We ran TM on MoPd12 (space group Im-3, #204) and found that its density of states within about 0.4 eV of the Fermi energy is 1.197 states/eV per atom.
When a neutral Al vacancy (site 3 of 3) in Fe3Al5 (space group P4/mmm) (32-atom cell) is calculated with r2SCAN meta-GGA (remark: doubtful), the density of states within about 0.4 eV of the Fermi energy is 0.434 states/eV per atom, the spin polarization near E_F is -28.41 %, the net magnetic moment of the simulation cell (spin only) is 9.915 Bohr magnetons and the largest atomic spin magnetic moment is 1.962 Bohr magnetons.
When a potassium dopant on a lanthanum site (next to 1 Bi, 3 Sb and 2 Te) in La6BiSb3Te2 (space group P-1, #2) (1-in-18 replacement) is calculated with r2SCAN+SOC, the density of states within about 0.4 eV of the Fermi energy is 0.335 states/eV per atom.
We ran SCAN+rVV10 on an antimony dopant on a tin site (site 4 of 4) in Ag9Cu3Sn4 (space group Pm, #6) (1-in-8 replacement) and found that its density of states within about 0.4 eV of the Fermi energy is 0.271 states/eV per atom.
When Mo2V2S7Te (space group P3m1, #156) is calculated with rVV10, the density of states within about 0.4 eV of the Fermi energy is 0.335 states/eV per atom, the spin polarization near E_F is -28.95 % and the largest atomic spin magnetic moment is 0.805 Bohr magnetons.
When a neutral missing germanium atom (next to 4 Ta, 4 V and 1 Zr) in ZrTaV2Ge2 (space group P4mm, #99) (supercell of 24 atoms) is calculated with HSE03, the density of states within about 0.4 eV of the Fermi energy is 0.468 states/eV per atom.
We ran r2SCAN+D3(BJ)-ATM on a neutral rhodium antisite on the germanium site in Sr2RuRhGe2 (space group P-4m2, #115) (supercell of 24 atoms) and found that its density of states within about 0.4 eV of the Fermi energy is 0.489 states/eV per atom.
When AgPd7Al (space group Imm2, #44) is calculated with DFT (PBEsol), the density of states within about 0.4 eV of the Fermi energy is 0.892 states/eV per atom and the energy of mixing ΔE_mix (reference states: Pd8Al and Ag8Al, both in space group I4/mmm) is -16.02 meV atom⁻¹.
We ran mBEEF on a neutral iridium antisite on the vanadium site (site 2 of 2) in V2Ru3Ir3 (space group P-6m2, #187) (supercell of 24 atoms) and found that its density of states within about 0.4 eV of the Fermi energy is 0.764 states/eV per atom.
When a lanthanum dopant on an yttrium site (next to 4 Pt and 8 Si) in Y2PtSi3 (space group Fmmm, #69) (1-in-8 replacement) is calculated with r2SCAN meta-GGA, the density of states within about 0.4 eV of the Fermi energy is 0.342 states/eV per atom.
When TiCrN (space group P4/nmm, #129) is calculated with r2SCAN meta-GGA, the density of states within about 0.4 eV of the Fermi energy is 0.513 states/eV per atom.
When a tungsten dopant on a tantalum site in HfTaSe (space group P4/nmm, #129) (1-in-8 replacement) is calculated with r2SCAN+D3(BJ)-ATM, the density of states within about 0.4 eV of the Fermi energy is 0.483 states/eV per atom.
We ran rVV10 on ZnSbN (space group Cm) (remark: doubtful: the average over energy may be far from the value at the Fermi level itself, and can even change the other way) and found that its density of states within about 0.4 eV of the Fermi energy is 0.196 states/eV per atom.
We ran WC on a neutral missing silicon atom (site 1 of 3) in Ca2Cu4Si3P (space group P4mm, #99) (supercell of 30 atoms) and found that its density of states within about 0.4 eV of the Fermi energy is 0.283 states/eV per atom.
We ran TM on a scandium dopant on a titanium site in ordered Zr0.2Ti0.8 (space group C2/m, #12) (1-in-24 replacement) and found that its density of states within about 0.4 eV of the Fermi energy is 1.548 states/eV per atom.
We ran r2SCAN+SOC on Ge substituting for C (site 6 of 6) in Ta2NbSi3C6 (space group P3m1) (1 in 24) and found that its density of states within about 0.4 eV of the Fermi energy is 0.211 states/eV per atom.